formula & symmetry & system & method & remark & result \\
\hline
the reaction CH3C(N)NC(CH2)CHO* → CH3C(N)NC(CH2)CO* + H* on Cu(111) & - & - & harmonic transition-state theory on RPBE//rev-vdW-DF2 & - & log10 of the forward rate constant in s⁻¹ (200 °C) 3.7; log10 of the forward rate constant in s⁻¹ (300 °C) 5.4; log10 of the forward rate constant in s⁻¹ (400 °C) 6.6; log10 of the backward rate constant in s⁻¹ (300 °C, per site at unit coverages) 8.3 \\
Co on the Al site at the coincidence interface between Al3Sc(111) and O-terminated α-quartz SiO2(0001) & - & solute at an Al site, 2.3 Å from the interface plane, 0.87 nm² of interface per solute atom, matching 3:4 surface unit cells, rotated 30°, SiO2 at 1.7% and 1.7% strain & r²SCAN & not checked against measurements; an idealized interface, with no sites tried inside the SiO2; the partner has distorted; a lower structure may exist & segregation energy from a substitutional site in bulk Al3Sc (negative if bound) 0.11 eV \\
F/a-Al2O3 at 7.2 F atoms nm⁻² & - & Cl atom (bonded to Si, and to Al of the surface) of intact adsorbed SiMe3Cl, adsorbed at an areal density of 0.90/nm² & HSE06 ΔSCF on r2SCAN+rVV10 geometries & its lab check passed, but had no case like this; one small patch, and a learned potential made the glass; the surface is metastable, as it has a lower form & core-level Cl 2p3/2 binding energy (from the vacuum level of the adsorbate-free surface, calibrated to one measured line) 206.50 eV \\
rutile TiO2 & P42/mnm & interstitial Ru & r2SCAN with HSE06 band edges & a lower state may be missing; a charge may not be stable; such peaks were too low in GaN & emission peak if radiative (electron capture at charge +4) 1.11 eV \\
a-InGaO (In:Ga = 2:1) & - & O atom (bonded to 3 In and 1 Ga; 3.59 Å from the defect) at interstitial H (charge +1; as a hydroxyl; nearest metals Ga at 2.5 Å, Ga at 2.6 Å, In at 2.7 Å, In at 2.8 Å and In at 2.9 Å) & HSE06 on r2SCAN geometries & such values missed their lab check; a learned potential made the glass & quadrupole coupling C_Q of ¹⁷O 1.78 MHz \\
adsorbate-free Co (0001) facet & - & C atom (bonded to H and 2 C, and to Co of the surface; one of 3 alike) of intact adsorbed benzene, adsorbed at an areal density of 1.19/nm² & RPBE ΔSCF on r2SCAN+rVV10 geometries & its lab check passed, but had no case like this & core-level C 1s binding energy (from the Fermi level, calibrated to one measured line) 284.25 eV \\
dissociative attachment of a free electron to CF3CHF (gas phase, products CF3CF⁻ and H) & - & parent molecule: 1,2,2,2-tetrafluoroethyl radical & r2SCAN-D4//ωB97X-D3(BJ) & not checked against measurements & thermochemical threshold energy at 0 K 2.30 eV \\
gas-phase reaction BiH2(CF3) → BiH + CHF3 & - & - & ωB97M-V//PBE0-D3(BJ) & not checked against measurements; the products need a change of spin & activation enthalpy at 298 K (one step) 164.7 kJ/mol; Gibbs energy of activation at 298 K and 1 bar (one step) 164 kJ/mol; Gibbs energy of activation at 500 K and 1 bar (one step) 163 kJ/mol; Gibbs energy of activation at 700 K and 1 bar (one step) 163 kJ/mol \\
interstitial N at the metastable form of the coincidence interface of tetragonal MoSi2(110) with O-terminated α-quartz SiO2(0001) & - & 1.59 nm² of interface per solute atom, surface cell ratio 9:7, relative rotation 19°, residual SiO2 strain 4.4% / 4% & RPBE & the same calculation in r2SCAN missed its lab check; an idealized interface, with no sites tried inside the SiO2; the partner has distorted; the clean interface may be only metastable; the conductor would break within itself first; the fracture surfaces are metastable; the bare oxygen-rich face may have a lower form & Rice-Wang change in the work of separation per solute atom (negative if embrittling) (solute on the MoSi2 fracture surface) 0.32 eV \\
amorphous 1:4:1 indium-gallium-zinc oxide & - & In atom (neighbours O at 2.03, 2.09, 2.10, 2.19 and 2.29 Å; nearest metal Zn at 3.12 Å; 4.39 Å from the defect) at an O vacancy (charge +1; the missing O was bonded to 3 Ga; nearest metals Ga at 1.8 Å, Ga at 2.4 Å, Ga at 2.8 Å, Ga at 2.9 Å and Ga at 3.1 Å) & LAK on r2SCAN geometries & not checked against measurements; a learned potential made the glass; the isotropic part lacks core polarization; this form is never the stable one in HSE06 & isotropic ¹¹⁵In hyperfine coupling 54.2 MHz; principal ¹¹⁵In hyperfine value (smallest in size) 51.0 MHz; principal ¹¹⁵In hyperfine value (middle in size) 51.7 MHz; principal ¹¹⁵In hyperfine value (largest in size) 60.0 MHz \\
(10-10)-oriented 180° domain wall in GaN with the wurtzite structure & - & zigzag inversion domain boundary of IDB* type, (0001) biaxial strain of +4% & HSE06 on r2SCAN+rVV10 geometries & not checked against measurements & wall energy 245.6 mJ/m²; barrier for the whole wall to move one step 417.6 mJ/m² \\
isolated Ne⁰–Rh⁰ atom pair & - & b = 0 trajectory on the lowest electronic state found, as a function of relative translational energy & scalar-relativistic LDA & not checked against measurements & distance of closest approach (at 1 eV) 1.810 Å; distance of closest approach (at 3 eV) 1.624 Å; distance of closest approach (at 10 eV) 1.397 Å; distance of closest approach (at 30 eV) 1.174 Å; distance of closest approach (at 100 eV) 0.915 Å; distance of closest approach (at 300 eV) 0.686 Å \\
amorphous In-Zn oxide (In:Zn = 1:3) & - & Zn atom (bonded to 3 O; to 4 O without the defect; 1.61 Å from the defect) at an O vacancy (charge 0; the missing O was bonded to 2 In and 1 Zn; nearest metals Zn at 1.6 Å, In at 1.9 Å, In at 2.3 Å, Zn at 2.7 Å and Zn at 3.1 Å) & r²SCAN & not checked against measurements; a learned potential made the glass; it may ionize in a larger cell; with the core hole its sign may differ & initial-state Zn 1s binding-energy shift (relative to its element's mean in the defect-free film) 0.53 eV; initial-state Zn 1s binding-energy shift (relative to the same atom without the defect) 0.96 eV \\
reactant complex of the gas-phase protolysis WOCl4 + (CH3)3CNH2 → WO((CH3)3CNH)Cl3 + HCl & - & spin-zero state & ωB97X-D3(BJ) & - & W-Cl distance (bond that the reaction breaks) 2.32 Å; W-Cl Mayer bond order (bond that the reaction breaks) 1.03; H-N distance (bond that the reaction breaks) 1.02 Å; H-N Mayer bond order (bond that the reaction breaks) 0.96; W-N distance (bond that the reaction forms) 2.44 Å; W-N Mayer bond order (bond that the reaction forms) 0.30 \\
gas-phase reaction HfCp2(NEt2)2 → HfCp2(NEt2) + NEt2 & - & - & ωB97M-V//PBE0-D3(BJ) & not checked against measurements & bond dissociation enthalpy at 298 K 303.8 kJ/mol; Gibbs energy of reaction at 298 K and 1 bar 239 kJ/mol; Gibbs energy of reaction at 500 K and 1 bar 195 kJ/mol; Gibbs energy of reaction at 700 K and 1 bar 152 kJ/mol \\
clean NiO(100) & - & etch step HCl(g) → Cl (on 1 Ni) + H (on 1 O) (HCl splitting its H-Cl bond, starting over Ni and O), lateral cell area of 1.38 nm² & ωB97M-V//r2SCAN+rVV10 & not checked against measurements; no Hubbard U & reaction energy (from the separated reactants to the product) -1.20 eV \\